Formula; Symmetry; Case; Theory; Average DOS within approximately ±0.4 eV of the Fermi level [states/eV per atom]
ScPd2In2; P-3m1, trigonal; neutral vacancy on the In sublattice, 30 atoms per supercell; PBEsol; 0.439
TiTaMoAl; P4mm, tetragonal; -; BLYP; 0.583
MgScNi4; F-43m; neutral Ni vacancy, 24-atom cell; MS1; 0.807
NbMoO4; I-4m2, tetragonal; neutral vacancy on the O sublattice (next to 2 Mo and 1 Nb), 30 atoms per supercell; HSE06; 0.179